1. InGa5N6 (R3): r2SCAN (remark: doubtful: it includes the strain energy of another functional's geometry) E_form -0.5 eV atom⁻¹
2. Ga3Li (Pm-3m): PBE E_form -0.2 eV atom⁻¹
3. SnSi4C (P3m1): r2SCAN E_form 0.5 eV atom⁻¹
4. K2BaMgP2O8 (P-3m1): SevenNet-0+D3(BJ) (machine-learned potential) E_form -2.7 eV atom⁻¹
5. KBaH3 (Pm-3m): vdW-DF-cx E_form -0.3 eV atom⁻¹
6. ScB5N6 (R32): PET-OMat-S (machine-learned potential) (remark: doubtful: it includes the strain energy of another functional's geometry) E_form -1.0 eV atom⁻¹
7. WC-type VC: PET-MAD-S 1.6 (machine-learned potential) E_form -0.4 eV atom⁻¹ [experiment: VC (NaCl type, Fm-3m): formation enthalpy -101.9 kJ/mol]
8. Ru4GeV (P-6): PBEsol (remark: doubtful: it includes the strain energy of another functional's geometry) E_form 0.1 eV atom⁻¹
9. Zn3In2S6 (P3m1): r2SCAN (remark: doubtful: it includes the strain energy of another functional's geometry) E_form -0.8 eV atom⁻¹
10. CaZn3O4 (Amm2): RPBE E_form -1.7 eV atom⁻¹
11. Co2AlNi (Pmmm): LDA (remark: doubtful: it includes the strain energy of another functional's geometry) E_form -0.1 eV atom⁻¹
12. TiCrC (R3m): PBEsol E_form -0.4 eV atom⁻¹
13. GaAlO3 (Pnma): r2SCAN+D4 (remark: doubtful: it includes the strain energy of another functional's geometry) E_form -2.7 eV atom⁻¹
14. LiCo6Bi4 (P-6m2): rSCAN (remark: doubtful: it includes the strain energy of another functional's geometry) E_form 0.4 eV atom⁻¹
15. MnFeCo2 (P4/mmm): MACE-MPA-0 (machine-learned potential) E_form 0.0 eV atom⁻¹
16. ZnCu3S4 (P4mm): PBE (remark: doubtful: it includes the strain energy of another functional's geometry) E_form -0.1 eV atom⁻¹